First-principles data

We ran r2SCAN on TiRuNiAl (110) (space group P4mm) (8.6 Å thick film) and found that its vacuum work function is 4.57 eV.

We ran r2SCAN on Lu2TaNbO8 (space group P2) and found that its formation energy from the elements is -3.51 eV atom⁻¹.

We ran PBE on MgLu2 (space group R32) and found that its electronic DOS in a window of about ±0.4 eV centered on the Fermi energy is 1.290 states/eV per atom.

When monoclinic technetium dioxide (010) (7.1 Å thick film) is calculated with r2SCAN (remark: doubtful: it includes the strain energy of another functional's geometry), the surface energy γ is 1.87 J/m².

When a neutral Te antisite on the Se site (Te_Se) (next to 1 Al and 2 In) in a sheet of In2Al2Se3Te3 (20-atom supercell) is calculated with AM05 (remark: doubtful), the electron affinity is 4.70 eV.

We ran RPBE on a (010) slab of zirconium diphosphide (ZrP2) (space group Pnma) (5.2 Å thick film) (remark: doubtful: it includes the strain energy of another functional's geometry) and found that its surface energy γ is 1.07 J/m².

We ran PBE on the (11-20) surface of alpha-NiS (space group P63/mmc) (6.8 Å film) and found that its surface energy γ is 0.38 J/m².

We ran PBE on a neutral Al antisite on the Ga site (Al_Ga) in GaAlN2 (space group P3m1) (vs. pure elements, 36 atoms/cell) and found that its E_f is -1.88 eV.

When a neutral missing O atom (V_O) in zircon (ZrSiO4) (36-atom supercell) is calculated with LDA, the theoretical largest energy gap near the Fermi level is 2.619 eV and the theoretical ε(lowest unoccupied) − ε(highest occupied) is 2.619 eV. Measurements on undoped ZrSiO4 (body-centred tetragonal, I41/amd) find a band gap of 6.5 eV (approximate experimental value).

We ran PBE on In substituting for Sn (In_Sn) (site 2 of 2) in TiSn3Se8 (space group P-3m1) (1/9 substitution) (remark: doubtful: it includes the strain energy of another functional's geometry) and found that its ΔE_sub is 0.51 eV.

We ran r2SCAN on thortveitite-type manganese pyrovanadate (010) (4.3 Å thick film) and found that its VBM depth below vacuum is 4.93 eV. As measured, Mn2V2O7 (phase not stated) has an ionisation energy of 5.5 eV (n-type film, UPS).

We ran LDA on a neutral Ti antisite on the Te site (Ti_Te) (next to 3 Ti) in HfTiSe2Te2 (space group P3m1) (24-atom supercell) and found that its electronic DOS in a window of about ±0.4 eV centered on the Fermi energy is 0.693 states/eV per atom.

We ran LDA on SnGe3 (11-20) (space group R3m) (slab thickness 8.3 Å, H-passivated) and found that its VBM depth below vacuum is 4.57 eV.

When WMoGe2Si2 (100) (space group C2/m) (8.1 Å thick film) is calculated with BLYP (remark: doubtful: it includes the strain energy of another functional's geometry), the surface energy γ is 1.03 J/m².

We ran LDA on ZrTiSi4 (010) (space group Pmmn) (5.4 Å thick film) and found that its electronic DOS in a window of about ±0.2 eV centered on the Fermi energy is 0.499 states/eV per atom.

When MnZn (110) (space group Pm-3m) (6.2 Å thick film) is calculated with PBEsol, the mean nearest-neighbour distance is 2.544 Å, the vertical distance between the film's topmost and bottommost nuclei is 4.339 Å and the minimum interatomic distance is 2.541 Å.